First-principles data

DD-RSH-CAM gives a W atom occupying a Sc lattice site in monoclinic ordered Sc0.125Al0.875N (space group Cm) (alloy with ordered site occupancies) a dNN(W–N) at q = +3 of 1.85 Å, an off-centre displacement of the W atom at charge +3 of 0.03 Å, a dNN(W–N) at q = +2 of 1.89 Å, an off-centre displacement of the W atom at charge +2 of 0.04 Å, a dNN(W–N) at q = +1 of 1.96 Å and an off-centre displacement of the W atom at charge +1 of 0.13 Å.